{"formula": "1T-platinum disulfide", "case": "isolated sheet, 4L", "xc": "rev-vdW-DF2", "mean distance to the nearest neighbour [Å]": 2.400, "height between the outermost atoms [Å]": 17.17, "mean spacing of the layers [Å]": 4.903}
{"formula": "MnZnSe2", "sg": "P3m1, #156", "case": "(11-20) surface, d_slab = 6.1 Å", "xc": "DFT (PBEsol)", "mean distance to the nearest neighbour [Å]": 2.416, "distance between the film's outermost nuclei [Å]": 4.392, "shortest distance between two atoms [Å]": 2.366}
{"formula": "MnNi2Ge2", "sg": "Cmcm, #63", "case": "(001) surface, d_slab = 9.9 Å", "xc": "DFT (PBE)", "mean distance to the nearest neighbour [Å]": 2.387, "distance between the film's outermost nuclei [Å]": 7.986, "shortest distance between two atoms [Å]": 2.334}
{"formula": "ScSbSTe2", "sg": "Cm, #8", "case": "isolated sheet, 2L", "xc": "PBE+D3(BJ)", "mean distance to the nearest neighbour [Å]": 2.750, "height between the outermost atoms [Å]": 16.88, "mean spacing of the layers [Å]": 9.788}